## (010)-oriented monoclinic HfO₂ between two (001)-oriented TiN electrodes with O added at an areal density of 7.5 nm⁻², Ti atom (bonded to 5 N at 2.06 to 2.14 Å and 1 O at 2.10 Å; bonded to the added O; 2.3 Å into the electrode from the electrode's outer plane) at interstitial O (0.3 Å into the electrode from the electrode's outer plane) in a stack
LAK ΔSCF on r2SCAN geometries results
remark: atoms' shifts narrowly missed their lab check; one small model of the interface; includes a wider rearrangement of the stack; atoms move off their sites
Ti 2p3/2 BE (vs. EF, calibrated to one measured line): 455.39 eV
Ti 2p core-electron binding energy (CEBE) minus its mean inside the electrode without the defect: 0.36 eV